First-principles data

With DFT (r2SCAN), we obtain for Pd7Cu2Ag3 [Fmmm, orthorhombic] an interband ε2 at 3 eV of 9.6 and an interband ε2 at 5 eV of 4.9.